Compound & Symmetry & System & Method & Result \\
\hline
ZrPdSn & F-43m & +2% biaxial strain in the (111) plane & optB88-vdW & elastic strain energy 11.19 meV/atom; ⟨σ$_{∥}$⟩ (tension positive) 4.042 GPa \\
TaVSi2 & P2/m & - & HSE06 & DOS within ~0.2 eV of E$_{F}$ 0.401 states/eV per atom; mean Fermi velocity ⟨v$_{F}$⟩ 7.229 10⁵ m/s \\